## O at an interstitial site near the interface between (1-100)-oriented 4H-SiC and its SiO2 overlayer, 4.7 Å into the amorphous SiO2 from interface 2, bonded to 1 O + 1 Si at charge 0, bonded to 2 Si at charge -2
TASK results
remark: one site in one model; the same calculation in HSE06 missed its lab check
effective correlation energy U (charge -1): 0.35 eV

## Zn substituting for Al near the a-Al2O3/a-InGaZnO4 interface, 2.0 Å into the amorphous Al2O3 from interface 2, at a site bonded to 4 O
HSE06 results
remark: one site in one model; involves a charge at which the stack's own anions bond to each other; not converged with the cell's size; this method missed its lab check
effective correlation energy U (charge 0): -0.20 eV

## nitrogen substituting for oxygen in amorphous InGaZnO4, at an O site originally bonded to Ga at 1.88 Å, Ga at 1.96 Å, Zn at 2.08 Å, In at 2.28 Å
HISS results
remark: a learned potential made the glass; not checked against measurements, and a related check on crystals missed; a single hole may be bound too weakly; one site in one model; includes a lasting rearrangement of the glass
effective correlation energy U: -0.68 eV

## O substituting for As near the interface of Al2O3 with As-terminated In0.5Ga0.5As(001), 9.4 Å into the In0.5Ga0.5As from interface 2, the lower As-terminated (001) face of In0.5Ga0.5As against Al2O3, at a site bonded to 2 Ga + 2 In
HISS results
remark: one site in one model; the same calculation in HSE06 missed its lab check
effective correlation energy U (charge 0): -0.27 eV